When a B-on-C substitution complexed with a Mg-on-Si substitution in 4H-silicon carbide in P6$_3$mc, #186 (4H polytype, charge 0, spin 1/2, on the hexagonal site of Si and the quasi-cubic site of C, about C1 symmetry, nucleus: Si with 4 C at 1.86 to 1.89 Å, 1.86 Å from the atom with the most spin, the lower in isotropic coupling's size of 2 such) is calculated with r2SCAN on HSE06 geometries (remark: this charge is never the stable one; the isotropic part lacks core polarization), the isotropic part of the ²⁹Si hyperfine tensor is 22.3 MHz and the axial spin-dipolar term b of the ²⁹Si A-tensor (A∥ = a$_{iso}$ + 2b) is 0.49 MHz.